With r2SCAN meta-GGA, we obtain for CdIn$_2$GeAs$_4$ (I$\bar{4}$2m) a volume of 27 A^3/atom.
With HSE06 hybrid DFT, we obtain for CdPbSSe (P$\bar{6}$m2) (remark: without LO-TO splitting) a highest optical phonon frequency at Γ of 241 1/cm.